DFT results

When a (101)-oriented surface of MgN₂Ti (space group I4̄2d) is calculated with r2SCAN+rVV10, the surface formation energy is 2.48 J/m2. When a (111)-oriented surface of MgO₁₅Zr₇ (space group P1̄) is calculated with DFT-r2SCAN, the surface formation energy is 1.07 J/m2. When the (010) surface of MnGeO4 (space group Cmmm) is calculated with r2SCAN+U, the surface formation energy is 1.03 J/m2. We ran DFT-r2SCAN on the (101) surface of Cs2RbKHf2Mo2N8 (space group P21) and found that its surface formation energy is 1.15 J/m2. When a (011̄2)-oriented surface of Au₄Pt (space group R3̄m) is calculated with DFT-r2SCAN, the surface formation energy is 1.04 J/m2. When a (110)-oriented surface of CsF₁₄NO₂W₂ (space group Pa3̄) is calculated with r2SCAN+rVV10 (remark: perhaps lowered by a distortion), the surface formation energy is 0.23 J/m2. When the (100) surface of RuN3F2 (space group C2/m) is calculated with r2SCAN+rVV10, the surface formation energy is 0.15 J/m2. We ran DFT-r2SCAN on a (201)-oriented surface of As₄B₂GeO₁₁ (space group C2) and found that its surface formation energy is 0.43 J/m2.